According to r²SCAN, intermetallic Mn3Ir (I4/mmm) has a net magnetic moment of 0.00 μB per atom.

According to r²SCAN, intermetallic Rh7IrAl8 (Pm-3m) has a net magnetic moment of 0.00 μB per atom.

According to r2SCAN+rVV10, Cd3TeSe2 (Fdd2) has a net magnetic moment of 0.00 μB per atom.

At the r²SCAN level, intermetallic Mn2Co4Ga (R-3m) shows a net magnetic moment of 1.64 μB per atom.

At the r²SCAN level, Cu3Zn2O5 (I4/mmm) (remark: the magnetic order is undecided) shows a net magnetic moment of 0.00 μB per atom.

According to r²SCAN, the manganese telluride MnTe2 (Fd-3m) has a net magnetic moment of 1.02 μB per atom.

According to r²SCAN, Rh3F4 (R3) (remark: the magnetic order is undecided) has a net magnetic moment of 0.11 μB per atom.

According to r²SCAN, Ba2TiSiP4 (I-42d) has a net magnetic moment of 0.00 μB per atom.